Computed values

PBEsol + Boltzmann transport gives δ-Ni₂Al₃ (remark: the same calculation in r2SCAN missed its lab check) a phonon-limited electrical resistivity along a at 295 K of 4.60 μΩ-cm, an electron-phonon resistivity at 295 K along [001] of 6.47 μΩ-cm and an average electrical resistivity over crystal directions at 295 K, phonon scattering only of 5.09 μΩ-cm.

RPBE + Boltzmann transport gives ScCu₂Si₂ in #139 (remark: the same calculation in r2SCAN missed its lab check) a phonon-limited electrical resistivity along a at 295 K of 10.3 μΩ-cm, an electron-phonon resistivity at 295 K along [001] of 11.9 μΩ-cm and an average electrical resistivity over crystal directions at 295 K, phonon scattering only of 10.8 μΩ-cm.

r2SCAN + Boltzmann transport predicts that CrB-type scandium monosilicide (remark: this method missed its lab check) has a phonon-limited electrical resistivity along a at 295 K of 46.7 μΩ-cm, a phonon-limited electrical resistivity along b at 295 K of 29.6 μΩ-cm, an electron-phonon resistivity at 295 K along [001] of 8.73 μΩ-cm and an average electrical resistivity over crystal directions at 295 K, phonon scattering only of 17.7 μΩ-cm.

r2SCAN + Boltzmann transport predicts that LaPt in #63 (remark: this method missed its lab check) has a phonon-limited electrical resistivity along a at 295 K of 19.5 μΩ-cm, a phonon-limited electrical resistivity along b at 295 K of 25.4 μΩ-cm, an electron-phonon resistivity at 295 K along [001] of 14.0 μΩ-cm and an average electrical resistivity over crystal directions at 295 K, phonon scattering only of 18.5 μΩ-cm.